Simulation summary

orthorhombic TaHf3CN3 [Immm, No. 71] | RPA@r2SCAN | heat of formation -1.47 eV atom⁻¹
orthorhombic BeMg2STe2 [Imm2, No. 44] | HSE06 | heat of formation -0.90 eV atom⁻¹
tetragonal RuSrBa2O6 [I4/m, No. 87] | PBEsol (remark: not the ground state) | heat of formation -2.21 eV atom⁻¹
tetragonal Ir3TaTi4 [I4/mmm, No. 139] | LDA (remark: doubtful: it includes the strain energy of another functional's geometry) | heat of formation -0.74 eV atom⁻¹
InPS3 [C2/m] | HSE06+D3(BJ) | heat of formation -0.31 eV atom⁻¹
trigonal SnAu2STe2 [P3m1, No. 156] | SG4 | heat of formation -0.10 eV atom⁻¹
cubic AlRhTiMg [F-43m, No. 216] | RPA@r2SCAN | heat of formation -0.57 eV atom⁻¹
ZrMo3C2N2 [Pmmm] | PBEsol | heat of formation -0.45 eV atom⁻¹
hexagonal CuScSi [P6_3/mmc, No. 194] | r2SCAN-L | heat of formation -0.60 eV atom⁻¹
trigonal IrKS2 [P-3m1, No. 164] | PBEsol | heat of formation -0.77 eV atom⁻¹
hexagonal ordered Zr2In0.5Al0.5 [P-6m2, No. 187] | r2SCAN | heat of formation -0.37 eV atom⁻¹
rhombohedral TlCsO2 [R3m, No. 160] | SOGGA | heat of formation -0.98 eV atom⁻¹
hexagonal Ta2Hf3Sc [P-62m, No. 189] | HSE06 (remark: doubtful: it includes the strain energy of another functional's geometry) | heat of formation 0.15 eV atom⁻¹
rhombohedral Pb2ScNbO6 (PSN) [R-3, No. 148] | SevenNet-l3i5 (machine-learned potential) | heat of formation -2.25 eV atom⁻¹
tetragonal Al2Se5 [I4/m, No. 87] | r2SCAN+D4 (remark: doubtful: it includes the strain energy of another functional's geometry) | heat of formation -0.66 eV atom⁻¹
MgHg2Zn2Se5 [Imm2] | HSE06 | heat of formation -0.74 eV atom⁻¹
SrNbSbO6 [P312] | PBEsol | heat of formation -2.40 eV atom⁻¹
trigonal In2Ca2S5 [P-3m1, No. 164] | r2SCAN+D3(BJ) | heat of formation -1.58 eV atom⁻¹
cubic SnAgPdHf [F-43m, No. 216] | HSE06 | heat of formation -0.42 eV atom⁻¹
CsNaSe [P-6m2] | HSE06 | heat of formation -1.13 eV atom⁻¹
hexagonal TiMoWC3 [P-6, No. 174] | r2SCAN | heat of formation -0.17 eV atom⁻¹
tetragonal SrCsAs [P4/nmm, No. 129] | LDA | heat of formation -1.00 eV atom⁻¹
orthorhombic HfBa2OS3 [Immm, No. 71] | optB88-vdW | heat of formation -2.67 eV atom⁻¹
PdCuMg2 [P4/mmm] | rev-vdW-DF2 | heat of formation -0.31 eV atom⁻¹
orthorhombic Ga3B2Sb5 [Imm2, No. 44] | PET-MAD-S 1.6+D3(BJ) (machine-learned potential) | heat of formation 0.08 eV atom⁻¹
trigonal K2CsCl3 [P-3m1, No. 164] | LDA (remark: doubtful: it includes the strain energy of another functional's geometry) | heat of formation -2.11 eV atom⁻¹
orthorhombic Bi3Sn2Au6Sb [Amm2, No. 38] | MACE-MPA-0 (machine-learned potential) | heat of formation -0.07 eV atom⁻¹
monoclinic AlB3PNAs2 [Cm, No. 8] | r2SCAN+SOC | heat of formation 0.00 eV atom⁻¹
trigonal Mo2Nb3HfN6 [P3m1, No. 156] | PET-OMAD-S (machine-learned potential) | heat of formation -1.09 eV atom⁻¹
Ga2BP3 [P3m1] | PET-OMat-S (machine-learned potential) | heat of formation -0.20 eV atom⁻¹
tetragonal InSr2Ba [I4/mmm, No. 139] | PET-OMat-S (machine-learned potential) | heat of formation -0.23 eV atom⁻¹
tetragonal ScY2MgO [P4/mmm, No. 123] | SCAN+rVV10 | heat of formation -1.36 eV atom⁻¹